W on La's site in hexagonal La2O3 (space group P-3m1) was studied in HSE06 hybrid DFT (remark: spin-orbit coupling matters here, and is left out; less sure for a partly filled d or f shell; r2SCAN misplaces the host's 4f levels; a charge may not be stable; the host's gap may be too narrow), where its transition level above valence band (-1/-2) equals 4.61 eV, its transition level below conduction band (-1/-2) equals 0.66 eV, its transition level above valence band (-2/-3) equals 4.63 eV and its transition level below conduction band (-2/-3) equals 0.65 eV.